Crystal; Space group; Method; Remark; Result
Sr2GdTaO6; P21/c; r2SCAN+rVV10; the magnetic order is undecided; net magnetic moment μ 0.70 μB/atom
calcium dihydride (CaH₂); Fm-3m; r2SCAN meta-GGA; -; "shear elastic modulus 34 GPa; modulus of elasticity in tension 82 GPa"
(111) Zr₅In₇Ga₅Sn₃ surface; Cccm; r2SCAN meta-GGA; -; surface energy γ 1.05 J/m2
Fe2CoNiAs8; P-1; r2SCAN meta-GGA; -; "shear elastic modulus 95 GPa; modulus of elasticity in tension 230 GPa"